First-principles data

crystal & case & functional & result \\
\hline
gaseous Hf(Si(OSiH3)3)(CH3)2Cp & - & ωB97X-D3(BJ) & permanent electric dipole moment (μ) 2.31 D \\
gaseous Zr(C17H29)(C7H7) (C17H29 has SMILES CC(C)(C)c1cc(C(C)(C)C)[c-](C(C)(C)C)c1, C7H7 has SMILES C1=CC=C[CH-]C=C1) & from the crystal with space group P21/c, Z = 4 per primitive cell & rev-vdW-DF2 & net dipole moment 2.65 D; mean Zr-C bond length 2.422 angstrom \\